Ti3VMn4 [P4/mmm], neutral Mn-on-V antisite, 32-atom cell
functional: HSE06
remark: doubtful: the average over energy may be far from the value at the Fermi level itself, and can even change the other way
density of states within about 0.4 eV of the Fermi energy: 0.709 states/eV per atom

NbAu [Cmme, no. 67], vanadium substitutional on niobium, 1 in 16
functional: GGA-PBEsol
density of states within about 0.4 eV of the Fermi energy: 0.625 states/eV per atom

HfTiSn [P63/mmc]
functional: GGA-PBEsol
density of states within about 0.4 eV of the Fermi energy: 0.856 states/eV per atom
excess enthalpy over a mechanical mixture of P63/mmc Ti2Sn and P63/mmc Hf2Sn: 87.63 meV/atom

Sr2PdNi3Sn4 [P-4m2, no. 115], neutral strontium vacancy, 30-atom cell
functional: r²SCAN+rVV10
density of states within about 0.4 eV of the Fermi energy: 0.597 states/eV per atom

V4Pt5Pd [P4/mmm, no. 123], iridium substitutional on platinum (site 3 of 3), 20% Ir
functional: WC
density of states within about 0.4 eV of the Fermi energy: 0.872 states/eV per atom

Rh2PtAl [I-4m2, no. 119], neutral aluminum antisite on the platinum site, 32-atom cell
functional: HSE06
density of states within about 0.4 eV of the Fermi energy: 0.590 states/eV per atom

Sr2AuZn4Sn3 [C222, no. 21], cadmium substitutional on zinc (site 2 of 3), 1 in 12
functional: HISS
density of states within about 0.4 eV of the Fermi energy: 0.256 states/eV per atom

K2NbRuO6 [Fm-3m], neutral Ru vacancy, 40-atom cell
functional: r²SCAN+SOC
remark: doubtful
density of states within about 0.4 eV of the Fermi energy: 0.470 states/eV per atom

Cu5Hg2Ga [Fmmm, no. 69]
functional: GGA-PBEsol
density of states within about 0.4 eV of the Fermi energy: 0.242 states/eV per atom

TiW4Si10 [I4/mmm, no. 139]
functional: r²SCAN+SOC
density of states within about 0.4 eV of the Fermi energy: 0.186 states/eV per atom

Ag2Cu7 [C2/m], neutral Cu vacancy (next to 3 Ag and 9 Cu), 27-atom cell
functional: GGA-PBEsol
density of states within about 0.4 eV of the Fermi energy: 0.299 states/eV per atom

Hf3NbV8 [Cm], neutral Hf vacancy (next to 3 Hf, 1 Nb and 12 V), 36-atom cell
functional: r²SCAN
density of states within about 0.4 eV of the Fermi energy: 1.411 states/eV per atom

In6AsSb5 [P4mm, no. 99], neutral indium vacancy (next to 2 In and 4 Sb), 24-atom cell
functional: GGA-PBEsol
density of states within about 0.4 eV of the Fermi energy: 0.412 states/eV per atom

Sr2Ca3Zn2 [P-1, no. 2], neutral calcium vacancy (4-fold site), 35-atom cell
functional: HSE06
density of states within about 0.4 eV of the Fermi energy: 0.871 states/eV per atom

Ru2Al3 [I4/mmm, no. 139], arsenic substitutional on aluminum (next to 6 Al and 8 Ru), 6.67% As
functional: r²SCAN+SOC
density of states within about 0.4 eV of the Fermi energy: 0.215 states/eV per atom

Ca3Pd4Al4 [I-42m, no. 121]
functional: SCAN+rVV10
density of states within about 0.4 eV of the Fermi energy: 0.458 states/eV per atom

CaAu4Cd2 [I4/mmm], Ni substituting for Au, 1 in 16
functional: HSE06
density of states within about 0.4 eV of the Fermi energy: 0.272 states/eV per atom

CaNi3Si2 [P6/mmm, no. 191], neutral nickel antisite on the silicon site, 36-atom cell
functional: HSE06
density of states within about 0.4 eV of the Fermi energy: 0.395 states/eV per atom

La4Pt3Ag [Pmm2, no. 25], gold substitutional on silver, 1 in 4
functional: r²SCAN+rVV10
density of states within about 0.4 eV of the Fermi energy: 0.762 states/eV per atom

NbAu5 [P2/m, no. 10]
functional: AM05
density of states within about 0.4 eV of the Fermi energy: 0.780 states/eV per atom

YMnCo4 [F-43m, no. 216], neutral cobalt antisite on the yttrium site, 24-atom cell
functional: GGA-PBEsol
density of states within about 0.4 eV of the Fermi energy: 1.165 states/eV per atom
degree of spin polarisation around EF: -53.59 %
largest local spin magnetic moment μ_spin: 3.557 μB

AuSnSb [P3m1, no. 156]
functional: r²SCAN+SOC
density of states within about 0.4 eV of the Fermi energy: 0.502 states/eV per atom

AuCu5Ga2 [I4/mmm], neutral Ga-on-Cu antisite (next to 8 Cu and 4 Ga), 32-atom cell
functional: r²SCAN+SOC
density of states within about 0.4 eV of the Fermi energy: 0.283 states/eV per atom

TaFe4In [F-43m, no. 216], neutral indium antisite on the iron site, 24-atom cell
functional: TPSS
density of states within about 0.4 eV of the Fermi energy: 0.755 states/eV per atom
degree of spin polarisation around EF: -6.56 %
total magnetic moment per cell: 25.03 μB
largest local spin magnetic moment μ_spin: 1.913 μB